First-principles data

At the PBEsol level, CaInMg$_{2}$O in P4/mmm, #123 shows an incompressibility of 62 GPa.
According to PBEsol, Ba$_{2}$CaCu$_{2}$O$_{6}$Zn in P4/mmm, #123 has an incompressibility of 88 GPa.
At the PBEsol level, Al$_{2}$CaGePd in Fmm2, #42 shows an incompressibility of 87 GPa.
According to PET-OMat-S (machine-learned potential), CaLi$_{2}$S$_{6}$Y$_{3}$ in C2/m, #12 has an incompressibility of 57 GPa.
At the PET-OMat-S (machine-learned potential) level, AsFe$_{5}$ in Cmmm, #65 shows an incompressibility of 114 GPa.
At the MACE-MPA-0 (machine-learned potential) level, CaO$_{8}$Ta$_{3}$ in Cm, #8 shows an incompressibility of 126 GPa.
According to MACE-MPA-0+D3(BJ) (machine-learned potential), SSc$_{8}$Se$_{6}$Te$_{5}$ in Pm, #6 has an incompressibility of 29 GPa.
Experiment gives ZnSiO3 (ilmenite) a bulk modulus of 216 GPa (K' assumed 4, static compression XRD). According to MACE-MPA-0+D3(BJ) (machine-learned potential), ZnSiO3 in R3m has an incompressibility of 192 GPa.
According to PET-OMat-S (machine-learned potential), Fe$_{2}$Mn$_{2}$Ni$_{3}$Pd in P4/mmm, #123 has an incompressibility of 149 GPa.
At the r2SCAN level, IrNi5 in Cm shows an incompressibility of 233 GPa.
According to PET-OMAD-S (machine-learned potential), Rh$_{2}$SnY$_{3}$ in P4/mmm, #123 has an incompressibility of 86 GPa.
At the MACE-MPA-0 (machine-learned potential) level, AsBa$_{4}$Se$_{2}$ in Cmcm, #63 shows an incompressibility of 32 GPa.
According to r2SCAN, Fe$_{2}$GeSi in P4/mmm, #123 has an incompressibility of 233 GPa.
At the PET-OMat-S (machine-learned potential) level, NNbRu in P4/nmm, #129 shows an incompressibility of 274 GPa.
According to rVV10, HfSe$_{3}$Te$_{3}$Zr$_{2}$ in Cm, #8 has an incompressibility of 29 GPa.
According to r2SCAN+D3(BJ), YHI2 in R3m has an incompressibility of 26 GPa.
According to EAM (force field), PtPd3Cu3 in R-3 has an incompressibility of 151 GPa.
According to MACE-MPA-0 (machine-learned potential), MgPd$_{4}$Zn$_{3}$ in P4/mmm, #123 has an incompressibility of 114 GPa.
At the SevenNet-0 (machine-learned potential) level, CsNaCdO2 in C2/c shows an incompressibility of 41 GPa.
According to PBEsol, Ca$_{3}$RhSn$_{3}$ in C2/m, #12 has an incompressibility of 53 GPa.
According to HSE06, CaCs$_{2}$SSe$_{3}$Zn$_{2}$ in Cm, #8 has an incompressibility of 26 GPa.
At the r2SCAN level, Mn2ZnAl in P4/mmm shows an incompressibility of 96 GPa.
According to PBEsol, BaIrO$_{6}$Sb in P312, #149 has an incompressibility of 94 GPa.
At the PET-OMat-S (machine-learned potential) level, HfNb5B4 in P4/m shows an incompressibility of 227 GPa.
At the PBEsol level, C$_{4}$CrMo$_{4}$Ta in P2/m, #10 shows an incompressibility of 294 GPa.
According to r2SCAN, BaCa$_{2}$Cu$_{2}$N$_{2}$Sr in Amm2, #38 has an incompressibility of 45 GPa.
According to PBEsol, KHfO3 in C2/m has an incompressibility of 110 GPa.
At the r2SCAN level, CrN$_{4}$Ti$_{3}$ in R-3m, #166 shows an incompressibility of 286 GPa.
At the PBEsol level, CN$_{3}$Nb$_{2}$Ta$_{2}$ in P-3m1, #164 shows an incompressibility of 321 GPa.
According to PBEsol, Ni$_{5}$Sn in Cmmm, #65 has an incompressibility of 202 GPa.
At the PBEsol level, SeTi$_{3}$ in I-4, #82 shows an incompressibility of 140 GPa.
At the PBEsol level, NbCoAl in Pnma shows an incompressibility of 175 GPa.